Simulation summary

SiH2F-GeH3 dissolved in water, pre-attack state, target bond denoted by the dash by ωB97M-V/SMD//B3LYP-D4 -> Wiberg bond index of the Si–Ge bond to the leaving group 0.97, IAO atomic charge at the Si centre 0.96 e, partial charge on the leaving germanium from intrinsic atomic orbital analysis 0.20 e, energy of the highest occupied molecular orbital -10.091 eV, E_LUMO (possibly a diffuse state) 0.988 eV
the second transition state in the aqueous oxidation of the Si-Ge bond of SiH2(OH)-Ge(SiH3)3 (a cluster model of SiGe) by H2O2, 3 further explicit waters, etchant at 1 mol/L, multistep oxidation; at this point: 2 H transfers by ωB97M-V/SMD//B3LYP-D4 -> Wiberg bond index of the Si–Ge bond to the leaving group 0.83, IAO atomic charge at the Si centre 0.95 e, partial charge on the leaving germanium from intrinsic atomic orbital analysis -0.35 e